First-principles data

formula, case, functional, remark, result, experimental value
tetragonal Ti5Se4(110)/cubic KH(100), -, r2SCAN+rVV10 with HSE06 band edges, this method failed a lab check: a barrier's change between two metals on one substrate, n-type Schottky barrier height 1.73 eV; p-type Schottky barrier height 2.77 eV, -
S in place of As at the interface of Ag(110) on GaAs(110), 2.2×10¹⁴ per cm², hybrid DFT (HSE06), a lone dopant may differ; an idealized interface; the same calculation in r2SCAN failed its lab check on Si and Ge, "electron Schottky barrier height 0.79 eV; φB,p 0.56 eV", -
orthorhombic CoGe2(201)/cubic Cu3NbS4(110), -, r2SCAN+rVV10 with HSE06 band edges, this method failed a lab check: a barrier's change between two metals on one substrate, n-type Schottky barrier height 1.24 eV; p-type Schottky barrier height 1.34 eV, -
CdSe(0001)/Pb interface, -, r2SCAN with HSE06 band edges, this method failed a lab check: a barrier's change between two contacts on one III–V crystal; this method failed a lab check: a barrier's change between two nitrides or other such compounds on Si or Ge, n-type Schottky barrier height -0.25 eV; p-type Schottky barrier height 1.66 eV, -
monolayer WSSe (S side down) on NiAl(110), -, r2SCAN+rVV10 with HSE06 band edges, "this method failed a lab check: a barrier's change between two contacts, against spectra", n-type Schottky barrier height 0.562 eV; p-type Schottky barrier height 1.368 eV, -
ZnSe(001)/PtAl2 interface, -, r2SCAN with HSE06 band edges, this method failed its lab check, n-type Schottky barrier height 0.97 eV; p-type Schottky barrier height 1.32 eV, -
GaN(10-10)/LaZn4 interface, -, r2SCAN with HSE06 band edges, this method failed its lab check, n-type Schottky barrier height 1.20 eV; p-type Schottky barrier height 1.95 eV, -
tetragonal Ta4N5(100)/orthorhombic MoO3(100), -, r2SCAN+rVV10 with HSE06 band edges, this method failed a lab check: a barrier's change between two metals on one substrate, n-type Schottky barrier height 0.22 eV; p-type Schottky barrier height 2.98 eV, -
AlGaN2(0001)/Hf5Si3 interface, -, r2SCAN with HSE06 band edges, this method failed its lab check, n-type Schottky barrier height 0.73 eV; p-type Schottky barrier height 3.46 eV, -
orthorhombic PtSi(011)/rhombohedral Sr2NBr(0001), -, r2SCAN+rVV10 with HSE06 band edges, this method failed a lab check: a barrier's change between two metals on one substrate, n-type Schottky barrier height 1.51 eV; p-type Schottky barrier height 1.37 eV, -
a-Si0.7Al0.3O1.13N0.48 on GaN, -, r2SCAN with hybrid band edges, a learned potential made the glass; this method failed a lab check: barrier for electrons, "conduction band offset (CBO, the insulator relative to the semiconductor) 2.974 eV", -
O-terminated diamond(110)/ScIn3 interface, -, r2SCAN with HSE06 band edges, this method failed its lab check, n-type Schottky barrier height 4.38 eV; p-type Schottky barrier height 0.92 eV, -
cubic TiC(100)/orthorhombic K2S3(110), -, r2SCAN+rVV10 with HSE06 band edges, this method failed a lab check: a barrier's change between two metals on one substrate, n-type Schottky barrier height 1.43 eV; p-type Schottky barrier height 0.94 eV, -
tetragonal MoSi2(110)/trigonal Mg3Sb2(0001), -, r2SCAN+rVV10 with HSE06 band edges, this method failed a lab check: a barrier's change between two metals on one substrate, n-type Schottky barrier height 0.19 eV; p-type Schottky barrier height 0.33 eV, -
ErAs on Ge(110), -, r2SCAN with HSE06 band edges, this method failed its lab check; 4f levels left out, n-type Schottky barrier height 0.50 eV; p-type Schottky barrier height 0.16 eV, -
InP(001)/RhSn interface, -, r2SCAN with HSE06 band edges, this method failed its lab check, n-type Schottky barrier height 0.33 eV; p-type Schottky barrier height 1.01 eV, -
Ge(110)/CuAl interface, -, r2SCAN with HSE06 band edges, this method failed its lab check, n-type Schottky barrier height 0.57 eV; p-type Schottky barrier height 0.08 eV, -
Ge(111)/VSi2 interface, -, r2SCAN with HSE06 band edges, -, n-type Schottky barrier height 0.58 eV; p-type Schottky barrier height 0.07 eV, -
cubic YPt3(100)/rhombohedral RbSmSe2(10-11), -, r2SCAN+rVV10 with HSE06 band edges, this method failed a lab check: a barrier's change between two metals on one substrate; 4f levels left out, n-type Schottky barrier height 1.15 eV; p-type Schottky barrier height 1.36 eV, -
Si(001)/AuCu3 interface, -, r2SCAN with HSE06 band edges, this method failed its lab check, n-type Schottky barrier height 0.54 eV; p-type Schottky barrier height 0.58 eV, -
a-TiO1.71N0.19 on InGaP2, -, r2SCAN with hybrid band edges, a learned potential made the glass; this method failed its lab check, "conduction band offset (CBO, the insulator relative to the semiconductor) 0.315 eV; valence band offset (VBO, barrier for holes) 1.855 eV", -
monolayer MoSe2 on Bi(01-12), -, r2SCAN+rVV10 with HSE06 band edges, "this method failed a lab check: a barrier's change between two contacts, against spectra", n-type Schottky barrier height 0.531 eV; p-type Schottky barrier height 1.274 eV, -
orthorhombic Cu3Al(100)/triclinic HfZrO4(101) [baddeleyite (-101)], -, r2SCAN+rVV10 with HSE06 band edges, this method failed a lab check: a barrier's change between two metals on one substrate, n-type Schottky barrier height 1.51 eV; p-type Schottky barrier height 3.86 eV, -
a-Y0.6Ge0.4O1.7 on GaN, -, r2SCAN with hybrid band edges, a learned potential made the glass; this method failed a lab check: barrier for electrons, "conduction band offset (CBO, the insulator relative to the semiconductor) 1.305 eV", -
Ta(110)/wurtzite-type ZnO(10−10), -, r2SCAN+rVV10 with HSE06 band edges, -, n-type Schottky barrier height -0.26 eV, "Ta on ZnO: Schottky barrier for electrons = 0.3 eV (300 K, n-type; average where reported values spread)"
tetragonal YSi2(001)/rhombohedral B6O(0001), -, r2SCAN+rVV10 with HSE06 band edges, this method failed a lab check: a barrier's change between two metals on one substrate, n-type Schottky barrier height 0.16 eV; p-type Schottky barrier height 2.64 eV, -
cubic Pt(111)/rhombohedral KNdTe2(10-14), -, r2SCAN+rVV10 with HSE06 band edges, this method failed a lab check: a barrier's change between two metals on one substrate; 4f levels left out, n-type Schottky barrier height 0.74 eV; p-type Schottky barrier height 0.85 eV, -
Ni(111)/molybdite-type MoO3(100), -, r2SCAN+rVV10 with HSE06 band edges, -, n-type Schottky barrier height 0.38 eV, -
hexagonal HfB2(10-11)/rhombohedral MgTiO3(0001), -, r2SCAN+rVV10 with HSE06 band edges, this method failed a lab check: a barrier's change between two metals on one substrate, n-type Schottky barrier height 1.05 eV; p-type Schottky barrier height 4.21 eV, -
Pd5In3 on β-Ga2O3(100), -, r2SCAN with HSE06 band edges, this method failed its lab check, n-type Schottky barrier height 0.47 eV; p-type Schottky barrier height 3.72 eV, -
cubic NbRh3(111)/tetragonal MgF2(101), -, r2SCAN+rVV10 with HSE06 band edges, this method failed a lab check: a barrier's change between two metals on one substrate, n-type Schottky barrier height 3.51 eV; p-type Schottky barrier height 6.13 eV, -
a-Sr0.7Ga0.3O1.15 on Ge, -, r2SCAN with hybrid band edges, a learned potential made the glass; this method failed its lab check, "conduction band offset (CBO, the insulator relative to the semiconductor) 1.723 eV; valence band offset (VBO, barrier for holes) 2.655 eV", -